According to PBEsol, Ag3Al5 in Pmmm has an average volume per atom of 16.4 A^3/atom.